Computed values

Task: estimate the GGA-PBEsol result for Zr6In4AlGa (I4/mmm, #139).
Answer: computed bandgap energy 0.00 eV

Task: estimate the LDA result for SnGeSSe3 (Cm, #8) (remark: doubtful: the gap is so narrow that the bands may be crossed or inverted).
Answer: computed bandgap energy 0.04 eV

Task: estimate the rMS-RPBEl result for V4C2PS (P-6m2, #187).
Answer: computed bandgap energy 0.00 eV

Task: estimate the HSE result for the (11-20) surface plane of RuNi2Cu (R3m, #160) (3.8 Å slab).
Answer: computed bandgap energy 0.00 eV

Q: What does LDA give for Sn2S2SeTe (Pm, #6)?
A: The computed bandgap energy is 0.00 eV.

Q: What does GGA-PBEsol give for the (10-10) surface plane of AgAl5 (P-3m1, #164) (5.0 Å slab)?
A: The computed bandgap energy is 0.00 eV.

Q: What does HSE give for the (100) surface of Mg3Rh2Zn4 (C2/m) (4.2 Å film)?
A: The computed bandgap energy is 0.00 eV.

Task: estimate the GGA-PBEsol result for Rh4NiPdZn6 (I4/mmm, #139).
Answer: computed bandgap energy 0.00 eV

Q: What does HSE give for BaMgAuSi2 (F222)?
A: The computed bandgap energy is 0.00 eV.

Q: What does HSE give for the (010) surface plane of In2GaAlSe6 (C2/c, #15) (8.2 Å slab)?
A: The computed bandgap energy is 1.37 eV.

Q: What does PBEsol+SOC give for Fe9PtPd2 (P-3m1)?
A: The computed bandgap energy is 0.00 eV.

Q: What does B1WC give for SbAsSe4 (Cm, #8)?
A: The computed bandgap energy is 1.24 eV.

Q: What does GGA-PBEsol give for the (11-20) surface plane of SrAuAg (P-6m2, #187) (11.8 Å slab)?
A: The computed bandgap energy is 0.00 eV.

Q: What does HSE12 give for Ni6AuZn5 (P2/m)?
A: The computed bandgap energy is 0.00 eV.

Q: What does HSE give for the (010) surface plane of Y6Bi3TeSe2 (C2/m, #12) (12.8 Å slab)?
A: The computed bandgap energy is 0.00 eV.

Q: What does HSE give for the (10-10) surface plane of La3CoAl3Si2 (P-62m, #189) (6.1 Å slab)?
A: The computed bandgap energy is 0.00 eV.